Calculations on the silicon-nitrogen pair (Si_{La}–N_{O}) in hexagonal La2O3 (charge +1, spin 1/2, on the O site with 6 La at a mean 2.73 Å, about Cs symmetry, nucleus: La with 6 O at 2.37 to 2.68 Å and 1 N at 2.69 Å, 2.69 Å from the atom with the most spin, mean of 2 alike) with PBEsol on HSE06 geometries (remark: this charge is never the stable one; the isotropic part lacks core polarization) yield an isotropic hyperfine constant a_iso of ¹³⁹La of -17.1 MHz and a ¹³⁹La dipolar hyperfine term A_dip (A∥ = A_iso + 2A_dip) of 3.00 MHz.